DFT results

DFT (r2SCAN) run on K interstitial in a-Ta50Si20N30, optimized from starting points in the largest free-volume pockets, avg. over sites (remark: a learned potential made the glass) finished: K Bader charge in the transition state for the lowest-barrier migration hop = 0.60 e, V_Bader(K) at the lowest-barrier saddle point = 14.6 Å3, atomic magnetic moment of K at the saddle of the minimum-barrier hop = 0 μB, K nearest-neighbor distance in the transition state of the easiest hop = 2.55 Å
ωB97M-V/C-PCM//B3LYP-D4 run on aqueous-phase scission of the aluminum–antimony bond in AlCl2(H2O)-SbH2 (a molecular model for AlSb) by HF, explicit solvation by 3 further H2O, 1 mol dm⁻³ etchant, mechanism in which the metal first coordinates the new ligand (remark: this method missed its lab check; includes the metal's uptake of water; the metal may hold too few waters) finished: relative Gibbs energy of the pre-reactive complex (25 °C, separated reactants as zero) = 2.8 kJ mol⁻¹, ΔG‡(TS1) vs. separated reactants (Al–F formation + H transfer, 25 °C) = 17.3 kJ mol⁻¹, Gibbs energy with respect to the infinitely separated reactants of the intermediate with the bond intact and a new group other than water coordinated to the metal at 25 °C = -29.1 kJ mol⁻¹, ΔG(separated reactants → TS2) for Al–Sb bond cleavage with 2 transfers of H at 25 °C = 3.2 kJ mol⁻¹, ΔGPC relative to isolated reactants (T = 25 °C) = -129.4 kJ mol⁻¹
RPBE//r2SCAN+rVV10 run on CaF2 (111), reaction Ca(C2H5)* + F* + Zn(C2H5)2(g) → Ca(C2H5)2* + ZnF(C2H5)(g) at a top Ca atom (originally bonded to 7 F), 1.52 nm² supercell (remark: not checked against measurements) finished: ligand uptake energy (negative = exothermic) = 2.34 eV
PBEsol on r2SCAN+rVV10 geometries run on 6-cation-layer free-standing (10-10) slab of hexagonal wurtzite AlN (P63mc), 3x2 cell, bare film, Lu-doped at 1 Al sites, cell area 92 Å², dopants in the 2nd cation layer (remark: not checked against measurements) finished: solution energy (taking up rock-salt LuN and giving off wurtzite AlN) = 1.409 eV per Lu, vacuum-level step change ΔΔE_vac (doped minus undoped, dopant side minus opposite side) = -0.18 eV
PBEsol ΔSCF on r2SCAN+rVV10 geometries run on clean CoSi2(111) surface with Si–Co–Si trilayer termination, Ru atom (bonded to 4 O, and to Co of the surface) of intact adsorbed RuO4, θ = 0.91 nm⁻² (remark: not checked against measurements; partly dissociated, with a bond stretched by over 18%; may be in another magnetic state; at best metastable, as a reacted form is lower; a bond of the surface opens; less sure for a transition metal in a compound) finished: XPS chemical shift of Ru 3d5/2 vs. Ru bonded to 4 O in RuO4(g) (adsorbate-free surface work function added) = -9.63 eV
rev-vdW-DF2 run on clean (100) facet of TiN, ordered monolayer of the phosphonic acid C11H26NO3P (R-PO(OH)2 → RPO3H* + ½ H2, R = 11-aminoundecyl) (remark: this kind of calculation missed its lab check) finished: packing density with the lowest energy per molecule among 3.2, 3.74 and 4.48 = 4.48 molecules/nm²
r2SCAN on HSE06 geometries run on β-Ga2O3 (space group C2/m), Hg on Ga's site, charge 0, spin 1/2, on the Ga site with 6 O at a mean 2.00 Å, about C1 symmetry, nucleus: Ga with 6 O at 1.94 to 2.04 Å, 3.13 Å from the atom with the most spin finished: e²qQ/h for ⁶⁹Ga = -6.16 MHz, N↑ − N↓ in the atom's Voronoi cell = -0.001 electrons
hybrid DFT (HSE06) run on O interstitial near the amorphous HfO2/amorphous Al2O3 interface, d = 3.2 Å from interface 2 (a-HfO2 side), Al_1Hf_1O_1 neighbour shell at q = +2, Al_1Hf_2 at q = -2 (remark: one site in one model; this method missed its lab check) finished: defect effective U parameter centered on charge state 0 = 1.13 eV
r2SCAN+rVV10 run on Sn_6 cluster on uncovered β-Si3N4(0001), minimum-energy surface-parallel geometry (remark: the surface is metastable, as it has a lower form) finished: shortest Sn-Sn distance in the cluster = 3.34 Å, distance to the nearest surface N atom = 2.17 Å, qB(cluster) = 4.17 e, cluster net spin magnetic moment from Hirshfeld analysis = 0.0 μB, adhesion energy relative to the free cluster frozen in its supported geometry (positive = bound) = 19.99 eV
DD-PBE0 on HSE06 geometries run on monoclinic HfO2 (space group P21/c), C on O's site next to Sn on Hf's site, charge -1, spin 1/2, on the O site with 4 Hf at a mean 2.20 Å, about C1 symmetry, nucleus: Hf with 6 O at 2.03 to 2.28 Å and 1 C at 2.24 Å, 2.24 Å from the atom with the most spin (remark: this charge is never the stable one; the isotropic part lacks core polarization) finished: Hf-177 isotropic HFCC = 64.8 MHz, ¹⁷⁷Hf anisotropic hyperfine parameter b (A∥ = a + 2b) = 8.08 MHz
rev-vdW-DF2 run on the reaction Rh(acac)(cod)* → Rh(CH3C(O)CHC(CH2)O)(cod)* + H* on Rh(211) precovered with 11.2 H per nm², 1.78 nm² cell, acac: acetylacetonate, cod: 1,5-cyclooctadiene (remark: this method missed its lab check on clean surfaces' barriers; the clean surface was searched harder than the layer; it binds differently on the clean surface) finished: change in transition-state energy from the clean surface, with both energies relative to the gas = 1.45 eV
harmonic transition-state theory on optB88-vdW//rev-vdW-DF2 run on CH3OH(ads) → CH3(ads) + OH(ads) on Cl-covered Ir(111), initial Cl coverage 7.8 atoms nm⁻², supercell area of 1.03 nm² (remark: the same calculation in rev-vdW-DF2 missed its lab check on clean surfaces' barriers; the layer rearranges into a higher form than its reference, and a lower one may exist; the search may have missed a lower arrangement of the layer; a lower path, on which other bonds change too, may exist) finished: log10 of the rate constant of the forward reaction in s⁻¹ at 200 °C = -14.3, log10 of the rate constant of the forward reaction in s⁻¹ at 300 °C = -9.5, log10 of the rate constant of the forward reaction in s⁻¹ at 400 °C = -6.1, common logarithm of the rate constant of the back reaction in s⁻¹ per site, at 300 °C and unit coverages = -4.8